DFT results

cubic Mg3Ni20P6 (Fm-3m)
functional: DFT (PBE)
net magnetization: 0.00 μB/atom

trigonal La5AlO9 (P3m1)
functional: RPBE
calculated minimum vertical band gap: 2.693 eV

orthorhombic Ta2O5 (Cmmm), ε_[100] = +3%, uniaxial
functional: HSE06@PBE
calculated band gap: 3.82 eV
experiment: unstrained Ta2O5 (phase not stated): band gap 4.2 eV (300 K)

GaTe, sheet, at the lattice parameters of GaSe
functional: DFT (PBEsol)
calculated band gap: 0.65 eV

tetragonal Pb3Zr2Se7 (I4/mmm)
functional: DFT-LDA
volume per atom: 26.8 Å³/atom

rhombohedral ordered Mg0.25Zn0.75S0.75Se0.25 (R3m), ε_[1-100] = +1%, uniaxial
functional: PET-OMAD-S (machine-learned potential)
volume per atom: 20.9 Å³/atom

PbS, sheet
functional: DFT (PBE)
EA: 2.85 eV

ZB InP, ε_[111] = -2%, uniaxial
functional: DFT (PBEsol)
electron effective mass m*: 0.05 m_e
experiment: unstrained InP (zincblende, F-43m): electron mass 0.08 m_e (298 K)

wurtzite GaN (P63mc), +3% biaxial strain in the (0001) plane
functional: DFT (PBEsol)
remark: doubtful
half-trace of the in-plane stress tensor (compression negative): 11.14 GPa

PtPdSe2S2, sheet, uniaxial ε = +1.5% along the shortest lattice translation
functional: DFT (PBE)
remark: doubtful
EA: 4.49 eV

rhombohedral LiBiF6 (R-3)
functional: GW (G0W0@PBE)
calculated band gap: 6.18 eV

Hf2PtS5Se, sheet, uniaxially strained in-plane by +2%, normal to a shortest lattice vector
functional: HSE06@PBE
calculated minimum vertical band gap: 2.076 eV

orthorhombic TiGe3O8 (Immm)
functional: DFT (PBEsol)
ε(0): 26.4

rhombohedral Hg2PCl (R3m)
functional: SevenNet-l3i5 (machine-learned potential)
lowest optical phonon frequency at Γ (imaginary shown as negative): 25.37 1/cm

hexagonal ordered Ba0.5Sr0.5MnO3 (P-6m2), ferromagnetically ordered
functional: PBEsol+U
calculated band gap: 1.50 eV

monoclinic ScAlO3 (Cm)
functional: DFT (r2SCAN)
remark: doubtful: it includes the strain energy of another functional's geometry
E_f: -3.45 eV per atom